Calculations on ordered Sc3Zr0.5Ti0.5O (No. 8) with MACE-MPA-0 (machine-learned potential) yield a formation energy from the elements of -1.20 eV/atom.
With DFT-LDA, we obtain for Ti4VN4 (No. 87) (remark: doubtful: it includes the strain energy of another functional's geometry) a formation energy from the elements of -2.00 eV/atom.
Calculations on Ag2SbInSe4 (No. 40) with DFT (PBEsol) yield a formation energy from the elements of -0.15 eV/atom.
With vdW-DF2, we obtain for ZrNAt (No. 59) a formation energy from the elements of -1.50 eV/atom.
Calculations on Pb2SnHg2Te5 (No. 160) with HSE06 hybrid DFT (remark: doubtful: it includes the strain energy of another functional's geometry) yield a formation energy from the elements of -0.26 eV/atom.
With GAM, we obtain for Ti3Co2NiSi3 (No. 8) (remark: doubtful: it includes the strain energy of another functional's geometry) a formation energy from the elements of -0.07 eV/atom.
With PBE+U, we obtain for Ni3PO7 (No. 160) a formation energy from the elements of -1.40 eV/atom.
With r2SCAN meta-GGA, we obtain for NiAuIn (Imma) a formation energy from the elements of -0.17 eV/atom.